Calculated properties

We ran r2SCAN+rVV10 on H2O adsorbed on a full inhibitor layer of diethyl sulfide (bound by Et2S → C2H5S* + C2H5*; 2.7 per nm²) on bare tungsten(110) (1.48 nm² periodic slab model) (remark: this method missed its lab check on layers' densities and losses; the reference surface relaxed to a lower form) and found that its E$_{ads}$ of the molecule (negative = bound) is -0.40 eV.
We ran rev-vdW-DF2//r2SCAN+rVV10 on the reaction Ru(EtCp)(NC4H4) → C11H12NRu* + H* (by C-H scission, on the surface's metal atoms; Ru(EtCp)(NC4H4) = (ethylcyclopentadienyl)(pyrrolyl)ruthenium) on bare TiN(100) (1.16 nm² cell) (remark: not checked against measurements) and found that its E(adsorbed products) − E(separated reactants) is -1.21 eV.
When (cyclopentadienyl)tris(dimethylamido)hafnium adsorbed on a full inhibitor layer of benzenethiol (bound by PhSH → C6H5S* + ½ H2; 1.9 per nm²) on bare ruthenium(0001) (1.57 nm² periodic slab model) is calculated with r2SCAN+rVV10 (remark: not checked against measurements), the E$_{ads}$ of the molecule (negative = bound) is -0.92 eV.
We ran transition-state theory on r2SCAN+rVV10 on tetrakis(dimethylamido)hafnium adsorbed on a full inhibitor layer of aniline (bound by aniline + OH* → C6H6N* + H2O; 4.6 per nm²), less one molecule per cell, on OH-covered m-HfO$_{2}$($\bar{1}$11) (terminal hydroxyls: 2.3 nm⁻², bridging hydroxyls: 2.3 nm⁻²) (lateral cell area 1.31 nm², under 10 Pa of gas) (remark: not checked against measurements; with estimated vibrations) and found that its log10 θ$_{eq}$ of the intact molecule at 250 °C, neglecting reactions is -8.9.